Compound, Symmetry, Functional, Result
Ba5Au3, I4/mcm, DFT-r2SCAN, average QTAIM charge of Ba 0.98 e; average QTAIM charge of Au -1.61 e
Bi4CuTe7, P-3m1, r2SCAN+rVV10, average QTAIM charge of Bi 0.74 e; average QTAIM charge of Cu 0.34 e; average QTAIM charge of Te -0.47 e
La, R-3m, DFT-r2SCAN, average QTAIM charge of La 0.00 e
stillwellite-type BaBPO5, -, DFT-r2SCAN, average QTAIM charge of Ba 1.71 e; average QTAIM charge of B 2.45 e; average QTAIM charge of P 3.87 e; average QTAIM charge of O -1.60 e
Zr6Pd5Pt, P-1, DFT-r2SCAN, average QTAIM charge of Zr 1.49 e; average QTAIM charge of Pd -1.42 e; average QTAIM charge of Pt -1.86 e
Ti6NiRh5, Immm, DFT-r2SCAN, average QTAIM charge of Ti 1.40 e; average QTAIM charge of Ni -0.96 e; average QTAIM charge of Rh -1.49 e
Ti2TaMo, F-43m, DFT-r2SCAN, average QTAIM charge of Ti 0.94 e; average QTAIM charge of Ta -0.41 e; average QTAIM charge of Mo -1.47 e
ScCu2Au, Pmmn, DFT-r2SCAN, average QTAIM charge of Sc 1.63 e; average QTAIM charge of Cu -0.24 e; average QTAIM charge of Au -1.14 e
monoclinic LaCu6, -, DFT-r2SCAN, average QTAIM charge of La 1.46 e; average QTAIM charge of Cu -0.24 e
HfCrMn, Pm, DFT-r2SCAN, average QTAIM charge of Hf 1.15 e; average QTAIM charge of Cr -0.46 e; average QTAIM charge of Mn -0.70 e
PtInTe4, C2/m, r2SCAN+rVV10, average QTAIM charge of Pt -0.39 e; average QTAIM charge of In 0.76 e; average QTAIM charge of Te -0.09 e
IrOF2, Pca21, r2SCAN+rVV10, average QTAIM charge of Ir 1.96 e; average QTAIM charge of O -0.87 e; average QTAIM charge of F -0.55 e